Computed values

We ran HSE06 on Ti on Si's site with added H near the interface of nitrided SiO2 on the polar faces of 4H-SiC (3.1 Å into the 4H-SiC from interface 1, the Si face, (0001), of 4H-SiC against nitrided SiO2) (remark: one site in one model; its depth differs with its charge) and found that its total spin moment in charge state -2 is 1 Bohr magnetons and its largest Hirshfeld-projected spin on any one atom, an Ti atom, charge state -2 is 0.82 Bohr magnetons.

When a V_N–2H complex near the interface of Si3N4 on the polar Al0.25Ga0.75N faces (in Al0.25Ga0.75N, 1.4 Å from the metal-polar Al0.25Ga0.75N(0001)/Si3N4 interface (no. 1)) is calculated with HSE06 (remark: one site in one model; the passivant doesn't stay bonded at the defect; its depth differs with its charge), the total spin moment in charge state +3 is 0.00 Bohr magnetons.

When an O vacancy with added 2 Cl near the interface of SiO2 on Si(001) (model 2) (0.8 angstroms inside the silicon from interface 1) is calculated with HSE06 (remark: one site in one model), the total spin moment in charge state +2 is 0.00 Bohr magnetons.

We ran HSE06 on O on N's site with added H near the interface of Al2O3 on GaN(0001) (6.2 Å deep in GaN, interface 2, N-face (000-1) GaN/Al2O3) (remark: one site in one model) and found that its total spin moment in charge state +1 is 1 Bohr magnetons and its largest Hirshfeld-projected spin on any one atom, an Ga atom, charge state +1 is 0.29 Bohr magnetons.

We ran HSE06 on an O vacancy with added H near the interface of GeO2 on Ge(001) (0.4 Å into the amorphous GeO2 from interface 1) (remark: one site in one model) and found that its total spin moment in charge state +1 is 0.00 Bohr magnetons, its minimum bond length at the H atom (H–Ge bond), charge state +1 is 1.535 angstrom and its IAO charge on the hydrogen atom (q = +1) is -0.08 e.

When N_O defect near the interface between amorphous Al2O3 and the amorphous InGaZnO4 beneath it (1.8 Å from interface 2 in a-InGaZnO4, coordinated by 2 In and 2 Zn) is calculated with HSE06 (remark: one site in one model), the total spin moment in charge state -1 is 0.00 Bohr magnetons, the minimum bond length at the N atom (N–Zn bond), charge state -1 is 1.892 angstrom and the IAO charge on the nitrogen atom (q = -1) is -1.32 e.

We ran HSE06 on an As dangling bond (backed by two Ga) with added OH near the interface of Al2O3 on As-terminated GaAs(001) (0.7 Å into the GaAs from interface 1, the upper As-terminated (001) face of GaAs against Al2O3) (remark: one site in one model; the passivant doesn't stay bonded at the defect; the defect moves or rebonds away from this site) and found that its total spin moment in charge state 0 is 0.00 Bohr magnetons.

We ran HSE06 on an N vacancy with added H near the interface of SiO2 on GaN(1-100) (0.5 Å into the GaN from interface 1) (remark: one site in one model; its depth differs with its charge) and found that its total spin moment in charge state +2 is 0.00 Bohr magnetons, its minimum bond length at the H atom (H–Si bond), charge state +2 is 1.441 angstrom and its IAO charge on the hydrogen atom (q = +2) is -0.21 e.

When one Sn atom incorporated in the a-SiC:H network with 42% H (0 charge state, average over supercells) is calculated with r²SCAN (remark: the glass is a bond-switching model), the total magnetic moment at the transition state of migration is 0.0 Bohr magnetons, the distance from Sn to its nearest atom at the transition state of migration is 1.99 angstrom and the host strain energy at the saddle point of the hop is 2.96 eV.

When an O vacancy with added S near the interface of amorphous HfO2 on amorphous Al2O3 (0.1 Å into the amorphous Al2O3 from interface 1) is calculated with HSE06 (remark: one site in one model; the passivant doesn't stay bonded at the defect; its depth differs with its charge), the total spin moment in charge state +5 is 1 Bohr magnetons, the minimum bond length at the S atom (S–O bond), charge state +5 is 1.503 angstrom, the IAO charge on the sulfur atom (q = +5) is 1.28 e and the largest Hirshfeld-projected spin on any one atom, an S atom, charge state +5 is 0.55 Bohr magnetons.

We ran HSE06 on a silicon vacancy with 3 added hydrogen atoms near the interface of Si4O5N2 on silicon(001) (1.0 angstroms inside the silicon from interface 1) (remark: one site in one model) and found that its total spin moment in charge state -1 is 0.00 Bohr magnetons.